{"compound": "RhAl", "space_group": "Pm-3m", "system": "slip by [001] on (110), under 2% tensile biaxial strain in the plane", "method": "r2SCAN", "remark": "not checked against measurements; the true top may lie between two points", "unstable stacking fault energy (also relaxed sideways) [mJ/m²]": 960, "fraction of the slip at the energy's maximum (also relaxed sideways)": 0.71}
{"compound": "SiC", "space_group": "F-43m", "system": "slip by 1/2[1-10] on (111), in the glide set", "method": "r2SCAN", "remark": "not checked against measurements", "unstable stacking fault energy (also relaxed sideways) [mJ/m²]": 3069, "fraction of the slip at the energy's maximum (also relaxed sideways)": 0.25}
{"compound": "ZnS", "space_group": "#216", "system": "γ-line for a rigid shift of 1/6[11-2] on the (111) plane, glide set, biaxially stretched by 2% parallel to the slip plane", "method": "r2SCAN", "remark": "not checked against measurements", "unstable stacking fault energy (relaxed only along the normal) [mJ/m²]": 693, "fraction of the slip at the energy's maximum (relaxed only along the normal)": 0.5, "greatest restoring stress (relaxed only along the normal) [GPa]": 10.26, "fault energy after the whole slip (relaxed only along the normal) [mJ/m²]": 15.9}
{"compound": "BeO", "space_group": "#186", "system": "[0001](10-10) slip, d = 1.55 Å between the atomic planes on either side of the cut", "method": "LDA on r2SCAN geometries", "remark": "not checked against measurements; a relaxation didn't converge; the crystal came apart on this path, so it's no barrier to slip", "unstable stacking fault energy (relaxed only along the normal) [mJ/m²]": 4232}
{"compound": "ZnO", "space_group": "#186", "system": "γ-line for a rigid shift of 1/3[1-100] on the (0001) plane, glide-set plane, stretched 3% along the slip-plane normal, with the work term of that constant normal stress included in the energy", "method": "PBEsol on r2SCAN geometries", "remark": "not checked against measurements", "unstable stacking fault energy (relaxed only along the normal) [mJ/m²]": 804, "fault energy after the whole slip (relaxed only along the normal) [mJ/m²]": 43.3}
{"compound": "Zn", "space_group": "#194", "system": "γ-line for a rigid shift of 1/3[-12-10] on the (10-10) plane", "method": "RPBE on r2SCAN geometries", "remark": "not checked against measurements", "unstable stacking fault energy (relaxed only along the normal) [mJ/m²]": 448}
{"compound": "CoSi2", "space_group": "#225", "system": "γ-line for a rigid shift of 1/2[1-10] on the (111) plane, interplanar spacing at the slip plane 1.57 Å, 2% biaxial tensile strain in the slip plane", "method": "LDA on r2SCAN geometries", "remark": "not checked against measurements", "unstable stacking fault energy (also relaxed sideways) [mJ/m²]": 1402}
{"compound": "Sc", "space_group": "#194", "system": "γ-line for a rigid shift of 1/3[2-1-10] on the (0001) plane", "method": "PBEsol on r2SCAN geometries", "remark": "not checked against measurements", "unstable stacking fault energy (relaxed only along the normal) [mJ/m²]": 437}
{"compound": "NbAs", "space_group": "#109", "system": "[010](001) slip, d = 1.97 Å between the atomic planes on either side of the cut", "method": "LDA on r2SCAN geometries", "remark": "not checked against measurements", "unstable stacking fault energy (relaxed only along the normal) [mJ/m²]": 1894}
{"compound": "InP", "space_group": "#186", "system": "[0001](10-10) slip, d = 2.41 Å between the atomic planes on either side of the cut", "method": "LDA on r2SCAN geometries", "remark": "not checked against measurements; the true top may lie between two points", "unstable stacking fault energy (relaxed only along the normal) [mJ/m²]": 1390}
{"compound": "AlSb", "space_group": "#216", "system": "γ-line for a rigid shift of 1/6[11-2] on the (111) plane, glide set, 3% compressive strain normal to the slip plane, including the work done against the constant normal stress", "method": "LDA on r2SCAN geometries", "remark": "not checked against measurements", "unstable stacking fault energy (relaxed only along the normal) [mJ/m²]": 1234, "fault energy after the whole slip (relaxed only along the normal) [mJ/m²]": 35.0}
{"compound": "InN", "space_group": "P63mc", "system": "slip by [0001] on (10-10), between atomic planes 2.05 Å apart", "method": "PBEsol on r2SCAN geometries", "remark": "not checked against measurements; a relaxation didn't converge; the crystal came apart on this path, so it's no barrier to slip", "unstable stacking fault energy (relaxed only along the normal) [mJ/m²]": 3094}